Calculated properties

ordered Si₀.₅Ge₀.₅ (space group F4̄3m, cubic), PKA on the Ge sublattice, bonded to 4 Si, 144-atom cell at 0 K, kicked along [1 0.08 0.09], 55° from pointing at a bonded neighbour, on a line that passes 1.4 Å from the Si atom 4.4 Å ahead, one trajectory after a recoil of 20.6 eV by HSE06 on r2SCAN geometries (remark: not checked against measurements) → stored defect energy after relaxation 7.12 eV